G0W0 from r2SCAN (with r2SCAN's spin-orbit coupling added) predicts that Be₃Zn₄H₄Te₅ (space group P1) has a calculated smallest direct gap from G0W0 with spin-orbit coupling of 2.93 eV and a calculated direct QP gap minus fundamental QP gap (G_0W_0, SOC included) of 0.00 eV.
DFT (r2SCAN) predicts that Nb₂TiSr₂Tl₂O₁₀ (space group Ccc2) has a net magnetic moment μ of 0.0 Bohr magnetons per atom.
DFT (r2SCAN) predicts that CdNiLa₄ (110) (space group F-43m) (no spin) has an E_surf of 0.9 J/m^2.
hybrid DFT (HSE06) predicts that ThY₂GeON₄ (space group I4/mcm) has a calculated bandgap energy of 3.5 eV.